DFT-LDA gives a substitutional Ir impurity at the Pt site (Ir(Pt)) in B1 Pt2 (space group P63/mmc) (x_Ir = 6.25%) a density of electronic states g(E) within roughly 0.4 eV on either side of the Fermi level of 0.525 states/eV per atom. DFT (PBE) predicts that Ba1 Nb2 O6 Sr1 (space group Fm-3m) has a density of electronic states g(E) within roughly 0.4 eV on either side of the Fermi level of 0.237 states/eV per atom. r2SCAN meta-GGA gives V substituting for Ti (next to 3 S and 3 Se) in Ti3SeS2 (space group P-6m2) (16.7% V) a density of electronic states g(E) within roughly 0.4 eV on either side of the Fermi level of 0.446 states/eV per atom. DFT (PBEsol) gives BFN (space group P4/mmm) (remark: not the ground state) a density of electronic states g(E) within roughly 0.4 eV on either side of the Fermi level of 0.224 states/eV per atom, a spin polarization around the Fermi energy of -37.29 % and a maximum site-projected spin moment of 3.121 Bohr magnetons. DFT (PBEsol) gives B2 Fe3 Ni1 (space group Cmcm) a density of electronic states g(E) within roughly 0.4 eV on either side of the Fermi level of 0.828 states/eV per atom, a spin polarization around the Fermi energy of -17.36 % and a maximum site-projected spin moment of 1.808 Bohr magnetons. vdW-DF-cx predicts that NiAl3 (space group R-3m) has a density of electronic states g(E) within roughly 0.4 eV on either side of the Fermi level of 0.348 states/eV per atom. r2SCAN meta-GGA gives Al1 C4 Hf1 Zr2 (space group Pmmm) a density of electronic states g(E) within roughly 0.4 eV on either side of the Fermi level of 0.363 states/eV per atom. WC predicts that a substitutional In impurity at the Si site (In(Si)) in La1 Mn1 Si1 (space group P4/nmm) (x_In = 12.5%) has a density of electronic states g(E) within roughly 0.4 eV on either side of the Fermi level of 0.928 states/eV per atom, a spin polarization around the Fermi energy of -42.34 %, a total spin magnetic moment of the cell of 14.8 Bohr magnetons and a maximum site-projected spin moment of 2.196 Bohr magnetons.